Calculated properties

[PBE] Hf3Sb (space group P6_3/mmc), Pb_{Sb} center, substitution level 1/6: DOS near EF (about ±0.4 eV) = 0.986 states/eV per atom
[PBEsol] δ′-Ti2N (space group I41/amd): DOS near EF (about ±0.2 eV) = 0.416 states/eV per atom